Calculated properties

Ir (iridium) in Fm$\bar{3}$m, cubic, suspended (110)-oriented film, 0.95 nm in thickness,, 7-layer slab at 300 K, current in the [1$\bar{1}$0] direction / PBEsol on rescaled r²SCAN geometries (remark: not checked against measurements) / ballistic conductance per width 20.4 G₀/nm / ballistic conductance per cross-sectional area 1.66 ×10¹⁵ S/m² / ratio to the bulk's ballistic conductance per area 0.814 / ratio to the bulk's conductivity (at the same constant relaxation time) 0.549
Rh (rhodium) in Fm$\bar{3}$m, cubic, suspended (111)-oriented film, 1.76 nm in thickness,, 8 layers of atoms, upper face decorated with ordered hydrogen adatoms (8 nm⁻²), J ∥ [10$\bar{1}$], T = 300 K / PBEsol on rescaled r²SCAN geometries (remark: not checked against measurements; functionals differ widely on its moments) / ballistic conductance per width 38.1 G₀/nm / ballistic conductance per cross-sectional area 1.69 ×10¹⁵ S/m² / ratio to the bulk's ballistic conductance per area 0.726 / ratio to the bulk's conductivity (at the same constant relaxation time) 0.531
IrSi (iridium monosilicide) in Pnma, orthorhombic, suspended (100)-oriented film, 0.83 nm in thickness,, atomic layers: 9, termination: Si on Ir (both faces), unrelaxed first interlayer spacing: 1.00 Å, temperature: 300 K, current direction: [010] / PBEsol + non-self-consistent spin-orbit coupling on rescaled r²SCAN geometries (remark: not checked against measurements) / ballistic conductance per width (Fermi level shifted by -0.2 eV) 5.13 G₀/nm / ballistic conductance per width (Fermi level shifted by -0.1 eV) 4.81 G₀/nm / ballistic conductance per width (Fermi level shifted by +0.1 eV) 4.95 G₀/nm / ballistic conductance per width (Fermi level shifted by +0.2 eV) 6.00 G₀/nm
CoSi (cobalt monosilicide) in P2$_{1}$3, cubic, suspended (100)-oriented film, 1.75 nm in thickness,, slab of 32 atomic layers ending in Co/Si on each side, both truncated 1.32 Å above the next Co/Si plane, 300 K, current flow along the in-plane <100> axis of lower conductance / PBEsol on rescaled r²SCAN geometries (remark: not checked against measurements; functionals differ widely on its moments) / ballistic conductance per width 4.53 G₀/nm / ballistic conductance per cross-sectional area 0.200 ×10¹⁵ S/m² / ratio to the bulk's ballistic conductance per area 2.64 / ratio to the bulk's conductivity (at the same constant relaxation time) 2.29 / share of the ballistic conductance in the majority spin channel 49 %
NiAl in Pm-3m, free-standing 0.61 nm thick (110) film, 3 atomic layers, with 8.6 F atoms/nm² adsorbed in an ordered layer on the top face, 300 K, current along [1-10] / r2SCAN meta-GGA (remark: not checked against measurements) / ballistic conductance per width 6.97 G₀/nm / ballistic conductance per cross-sectional area 0.890 ×10¹⁵ S/m² / ratio to the bulk's ballistic conductance per area 0.865 / ratio to the bulk's conductivity (at the same constant relaxation time) 0.689 / ratio to the clean film's ballistic conductance (along the same crystal direction) 1.04
TaAs (tantalum arsenide) in I4$_{1}$md, tetragonal, suspended (001)-oriented film, 1.76 nm in thickness,, 12 atomic layers thick, inequivalent surfaces, Ta termination on top, in-plane current along the less conductive <100> direction at 300 K / PBEsol on rescaled r²SCAN geometries (remark: not checked against measurements) / ballistic conductance per width 7.65 G₀/nm / ballistic conductance per cross-sectional area 0.339 ×10¹⁵ S/m² / ratio to the bulk's ballistic conductance per area 8.37 / ratio to the bulk's conductivity (at the same constant relaxation time) 5.42 / share of the ballistic conductance in the majority spin channel 54 %
CoSi$_{2}$ (cobalt disilicide) in Fm$\bar{3}$m, cubic, suspended (111)-oriented film, 0.31 nm in thickness,, atomic layers: 3, termination: Si on Co (both faces), unrelaxed first interlayer spacing: 0.77 Å, temperature: 300 K, current direction: [10$\bar{1}$] / PBEsol on rescaled r²SCAN geometries (remark: not checked against measurements) / ballistic conductance per width (Fermi level shifted by -0.2 eV) 4.94 G₀/nm / ballistic conductance per width (Fermi level shifted by -0.1 eV) 4.64 G₀/nm / ballistic conductance per width (Fermi level shifted by +0.1 eV) 4.08 G₀/nm / ballistic conductance per width (Fermi level shifted by +0.2 eV) 3.86 G₀/nm
MoP (molybdenum phosphide) in P$\bar{6}$m2, hexagonal, suspended (10$\bar{1}$0)-oriented film, 1.12 nm in thickness,, thickness: 8 atomic layers, non-equivalent faces, top termination: P, top-side adsorbate: H (ordered, 9.7 atoms/nm²), T = 300 K, J ∥ [0001] / PBEsol + non-self-consistent spin-orbit coupling on rescaled r²SCAN geometries (remark: not checked against measurements) / ballistic conductance per width (Fermi level shifted by -0.2 eV) 9.44 G₀/nm / ballistic conductance per width (Fermi level shifted by -0.1 eV) 7.76 G₀/nm / ballistic conductance per width (Fermi level shifted by +0.1 eV) 7.10 G₀/nm / ballistic conductance per width (Fermi level shifted by +0.2 eV) 7.87 G₀/nm
TiSi2 in Cmcm, free-standing 0.46 nm thick (110) film, 8 atomic layers, both faces Si-terminated and cut 0.40 Å above the next Si layer, 300 K, current along [001] / RPBE on rescaled r²SCAN geometries (remark: not checked against measurements) / ballistic conductance per width 4.29 G₀/nm / ballistic conductance per cross-sectional area 0.723 ×10¹⁵ S/m² / ratio to the bulk's ballistic conductance per area 1.98 / ratio to the bulk's conductivity (at the same constant relaxation time) 1.46
RhAl (rhodium aluminide) in Pm$\bar{3}$m, cubic, suspended (100)-oriented film, 0.45 nm in thickness,, 3 atomic layers, Al-terminated on both sides, T = 300 K, transport along [010] / PBEsol on rescaled r²SCAN geometries (remark: not checked against measurements; the relaxation wasn't fully converged; functionals differ widely on its moments) / ballistic conductance per width (Fermi level shifted by -0.2 eV) 5.18 G₀/nm / ballistic conductance per width (Fermi level shifted by -0.1 eV) 6.32 G₀/nm / ballistic conductance per width (Fermi level shifted by +0.1 eV) 7.37 G₀/nm / ballistic conductance per width (Fermi level shifted by +0.2 eV) 7.32 G₀/nm
TaP (tantalum phosphide) in I4$_{1}$md, tetragonal, suspended (112)-oriented film, 0.65 nm in thickness,, 6 atomic layers thick, inequivalent surfaces, Ta termination on top, current in the [1$\bar{1}$0] direction at 300 K / r2SCAN meta-GGA (remark: not checked against measurements; magnetic here, unlike the bulk, perhaps spuriously; functionals differ widely on its moments) / ballistic conductance per width (Fermi level shifted by -0.2 eV) 1.55 G₀/nm / ballistic conductance per width (Fermi level shifted by -0.1 eV) 1.46 G₀/nm / ballistic conductance per width (Fermi level shifted by +0.1 eV) 1.94 G₀/nm / ballistic conductance per width (Fermi level shifted by +0.2 eV) 2.16 G₀/nm
Mo$_{3}$Si (trimolybdenum silicide) in Pm$\bar{3}$n, cubic, suspended (100)-oriented film, 0.43 nm in thickness,, 3-atomic-layer slab, Mo/Si termination on both surfaces, T = 300 K, transport along the higher-conductivity in-plane <100> direction / RPBE on rescaled r²SCAN geometries (remark: not checked against measurements) / ballistic conductance per width (Fermi level shifted by -0.2 eV) 5.43 G₀/nm / ballistic conductance per width (Fermi level shifted by -0.1 eV) 5.48 G₀/nm / ballistic conductance per width (Fermi level shifted by +0.1 eV) 5.15 G₀/nm / ballistic conductance per width (Fermi level shifted by +0.2 eV) 5.34 G₀/nm
Au (gold) in Fm$\bar{3}$m, cubic, suspended (100)-oriented film, 0.62 nm in thickness,, 3-layer slab at 300 K, current in the [001] direction / r2SCAN meta-GGA (remark: not checked against measurements) / ballistic conductance per width (Fermi level shifted by -0.2 eV) 7.44 G₀/nm / ballistic conductance per width (Fermi level shifted by -0.1 eV) 7.62 G₀/nm / ballistic conductance per width (Fermi level shifted by +0.1 eV) 7.84 G₀/nm / ballistic conductance per width (Fermi level shifted by +0.2 eV) 8.07 G₀/nm
WSi2 in I4/mmm, free-standing 0.68 nm thick (110) film, 3 atomic layers, with 5.6 F atoms/nm² adsorbed in an ordered layer on the top face, 300 K, current along [1-1-1] / RPBE on rescaled r²SCAN geometries (remark: not checked against measurements) / ballistic conductance per width (Fermi level shifted by -0.2 eV) 3.48 G₀/nm / ballistic conductance per width (Fermi level shifted by -0.1 eV) 5.15 G₀/nm / ballistic conductance per width (Fermi level shifted by +0.1 eV) 4.36 G₀/nm / ballistic conductance per width (Fermi level shifted by +0.2 eV) 4.10 G₀/nm
Os in P63/mmc, free-standing 1.51 nm thick (0001) film, 7 atomic layers, 300 K, current along [1-100] / PBEsol on rescaled r²SCAN geometries (remark: not checked against measurements) / ballistic conductance per width (Fermi level shifted by -0.2 eV) 25.5 G₀/nm / ballistic conductance per width (Fermi level shifted by -0.1 eV) 25.5 G₀/nm / ballistic conductance per width (Fermi level shifted by +0.1 eV) 27.2 G₀/nm / ballistic conductance per width (Fermi level shifted by +0.2 eV) 26.8 G₀/nm
Al3Sc in Pm-3m, free-standing 4.95 nm thick (111) film, 21 atomic layers, 300 K, current along [1-21] / PBEsol on rescaled r²SCAN geometries (remark: not checked against measurements) / ballistic conductance per width 25.6 G₀/nm / ballistic conductance per cross-sectional area 0.402 ×10¹⁵ S/m² / ratio to the bulk's ballistic conductance per area 0.710 / ratio to the bulk's conductivity (at the same constant relaxation time) 0.531
Mo (molybdenum) in Im$\bar{3}$m, cubic, suspended (100)-oriented film, 3.94 nm in thickness,, 25-layer slab at 300 K, current in the [001] direction / PBEsol + non-self-consistent spin-orbit coupling on rescaled r²SCAN geometries (remark: not checked against measurements) / ballistic conductance per width 40.7 G₀/nm / ballistic conductance per cross-sectional area 0.805 ×10¹⁵ S/m² / ratio to the bulk's ballistic conductance per area 0.622 / ratio to the bulk's conductivity (at the same constant relaxation time) 0.427
MoSi$_{2}$ (molybdenum disilicide) in I4/mmm, tetragonal, suspended (110)-oriented film, 0.91 nm in thickness,, 4-layer slab at 300 K, current in the [1$\bar{1}$0] direction / r2SCAN meta-GGA (remark: not checked against measurements) / ballistic conductance per width 5.38 G₀/nm / ballistic conductance per cross-sectional area 0.460 ×10¹⁵ S/m² / ratio to the bulk's ballistic conductance per area 4.09 / ratio to the bulk's conductivity (at the same constant relaxation time) 3.33
CuAl$_{2}$ (copper dialuminide) in I4/mcm, tetragonal, suspended (110)-oriented film, 0.57 nm in thickness,, 5 atomic layers, Al termination on both faces, as-cut d$_{12}$ = 1.35 Å to the subsurface Al layer, ordered N overlayer on the top face, coverage 4.9 atoms nm⁻², T = 300 K, I ∥ [001] / RPBE on rescaled r²SCAN geometries (remark: not checked against measurements) / ballistic conductance per width (Fermi level shifted by -0.2 eV) 2.33 G₀/nm / ballistic conductance per width (Fermi level shifted by -0.1 eV) 3.12 G₀/nm / ballistic conductance per width (Fermi level shifted by +0.1 eV) 4.02 G₀/nm / ballistic conductance per width (Fermi level shifted by +0.2 eV) 3.48 G₀/nm
NbAs (niobium arsenide) in I4$_{1}$md, tetragonal, suspended (001)-oriented film, 1.77 nm in thickness,, 12 atomic layers thick, inequivalent surfaces, Nb termination on top, in-plane current along the less conductive <100> direction at 300 K / r2SCAN meta-GGA (remark: not checked against measurements; magnetic here, unlike the bulk, perhaps spuriously) / ballistic conductance per width (Fermi level shifted by -0.2 eV) 7.84 G₀/nm / ballistic conductance per width (Fermi level shifted by -0.1 eV) 7.00 G₀/nm / ballistic conductance per width (Fermi level shifted by +0.1 eV) 4.21 G₀/nm / ballistic conductance per width (Fermi level shifted by +0.2 eV) 4.63 G₀/nm
Cu (copper) in Fm$\bar{3}$m, cubic, suspended (100)-oriented film, 1.07 nm in thickness,, 6-layer slab at 300 K, current in the [011] direction / r2SCAN meta-GGA (remark: not checked against measurements) / ballistic conductance per width (Fermi level shifted by -0.2 eV) 15.5 G₀/nm / ballistic conductance per width (Fermi level shifted by -0.1 eV) 15.6 G₀/nm / ballistic conductance per width (Fermi level shifted by +0.1 eV) 15.9 G₀/nm / ballistic conductance per width (Fermi level shifted by +0.2 eV) 16.2 G₀/nm
IrAl in Pm$\bar{3}$m, cubic, suspended (100)-oriented film, 1.95 nm in thickness,, 13 atomic layers, Al-terminated on both sides, T = 300 K, transport along [010] / PBEsol on rescaled r²SCAN geometries (remark: not checked against measurements; the relaxation wasn't fully converged) / ballistic conductance per width 11.2 G₀/nm / ballistic conductance per cross-sectional area 0.445 ×10¹⁵ S/m² / ratio to the bulk's ballistic conductance per area 1.30 / ratio to the bulk's conductivity (at the same constant relaxation time) 0.999 / share of the ballistic conductance in the majority spin channel 57 %
TiN in Fm-3m, free-standing 1.8 nm thick (110) film, 12 atomic layers, 300 K, current along [1-10] / RPBE on rescaled r²SCAN geometries (remark: not checked against measurements; functionals differ widely on its moments) / ballistic conductance per width 18.6 G₀/nm / ballistic conductance per cross-sectional area 0.795 ×10¹⁵ S/m² / ratio to the bulk's ballistic conductance per area 0.646 / ratio to the bulk's conductivity (at the same constant relaxation time) 0.411
W (tungsten) in Im$\bar{3}$m, cubic, suspended (110)-oriented film, 0.67 nm in thickness,, 3 layers of atoms, upper face decorated with ordered fluorine adatoms (7 nm⁻²), J ∥ [001], T = 300 K / PBEsol + non-self-consistent spin-orbit coupling on rescaled r²SCAN geometries (remark: not checked against measurements) / ballistic conductance per width 8.47 G₀/nm / ballistic conductance per cross-sectional area 0.980 ×10¹⁵ S/m² / ratio to the bulk's ballistic conductance per area 1.10 / ratio to the bulk's conductivity (at the same constant relaxation time) 0.827 / ratio to the clean film's ballistic conductance (along the same crystal direction) 0.747